Compound, Symmetry, Case, Method, ¹⁴N Fermi contact hyperfine constant [MHz], Nitrogen-14 anisotropic hyperfine parameter (A∥ − a)/2 [MHz], ¹⁴N nuclear quadrupole coupling constant [MHz], net spin within the atom's Voronoi cell [electrons]
wurtzite AlN, P63mc, "Ca on Al's site next to Ga on Al's site, charge +1, spin 1, about C1 symmetry, nucleus: N with 3 Al at 1.91 to 1.94 Å and 1 Ca at 2.23 Å, 3.75 Å from the atom with the most spin", PBEsol on HSE06 geometries, 6.92, 12.2, 3.20, 0.523